Crystal	Space group	Theory	Result
WMoN$_2$	P3m1, trigonal	PBEsol	elastic constant C$_{13}$ 252.0 GPa; elastic constant C$_{33}$ 685.0 GPa; elastic constant C$_{44}$ 49.47 GPa
MgZnSe$_2$	R3m, rhombohedral	PBEsol	elastic constant C$_{13}$ 35.94 GPa; elastic constant C$_{33}$ 97.31 GPa; elastic constant C$_{44}$ 15.92 GPa
SnSiC$_2$	P6$_3$mc, hexagonal	PBE	elastic constant C$_{13}$ 57.17 GPa; elastic constant C$_{33}$ 387.3 GPa; elastic constant C$_{44}$ 97.90 GPa
PbAl$_2$SnO$_6$	R3, rhombohedral	PBE	elastic constant C$_{13}$ 62.12 GPa; elastic constant C$_{33}$ 249.5 GPa; elastic constant C$_{44}$ 54.55 GPa; isotropic Poisson ratio (VRH) 0.288
HfZrN$_2$	P4/mmm, tetragonal	PBEsol	elastic constant C$_{13}$ 108.8 GPa; elastic constant C$_{33}$ 619.5 GPa; elastic constant C$_{44}$ 124.2 GPa; isotropic Poisson ratio (VRH) 0.253; polycrystalline longitudinal sound velocity 6.853 km s⁻¹; shear sound speed (polycrystalline) 3.940 km s⁻¹
MgCdZnTe$_3$	P6$_3$mc, hexagonal	PBEsol	elastic constant C$_{13}$ 27.41 GPa; elastic constant C$_{33}$ 75.34 GPa; elastic constant C$_{44}$ 11.90 GPa; isotropic Poisson ratio (VRH) 0.341; polycrystalline longitudinal sound velocity 3.464 km s⁻¹; shear sound speed (polycrystalline) 1.701 km s⁻¹
Fe$_2$AsI	P4mm, tetragonal	rev-vdW-DF2	elastic constant C$_{13}$ 18.83 GPa; elastic constant C$_{33}$ 52.04 GPa; elastic constant C$_{44}$ 21.07 GPa; maximum local spin moment 2.243 μB; isotropic Poisson ratio (VRH) 0.252
HfTaC$_2$	P4/mmm, tetragonal	PBEsol	elastic constant C$_{13}$ 113.9 GPa; elastic constant C$_{33}$ 692.2 GPa; elastic constant C$_{44}$ 192.2 GPa; isotropic Poisson ratio (VRH) 0.203; polycrystalline longitudinal sound velocity 6.574 km s⁻¹; shear sound speed (polycrystalline) 4.013 km s⁻¹
In2Ga2AlP5	R3m	PBEsol	elastic constant C$_{13}$ 41.07 GPa; elastic constant C$_{33}$ 153.7 GPa; elastic constant C$_{44}$ 35.64 GPa; isotropic Poisson ratio (VRH) 0.273; estimated Vickers hardness (empirical correlation) 6.171 GPa; polycrystalline longitudinal sound velocity 5.637 km s⁻¹
TaNbN$_2$	P$\bar{6}$m2, hexagonal	PBEsol	elastic constant C$_{13}$ 187.1 GPa; elastic constant C$_{33}$ 672.8 GPa; elastic constant C$_{44}$ 220.2 GPa
YSc$_2$N$_3$	I4/mmm, tetragonal	r2SCAN	elastic constant C$_{13}$ 97.84 GPa; elastic constant C$_{33}$ 377.9 GPa; elastic constant C$_{44}$ 153.2 GPa; isotropic Poisson ratio (VRH) 0.192; polycrystalline longitudinal sound velocity 8.911 km s⁻¹; shear sound speed (polycrystalline) 5.499 km s⁻¹
Ga$_4$AlP$_5$	R3m, rhombohedral	LDA	elastic constant C$_{13}$ 44.09 GPa; elastic constant C$_{33}$ 182.0 GPa; elastic constant C$_{44}$ 47.66 GPa